Pd2RuSc3(110) slab in P4/mmm, #123, 9.1 Å thin film / AM05 (remark: doubtful: it includes the strain energy of another functional's geometry) / specific surface energy 1.70 J m-2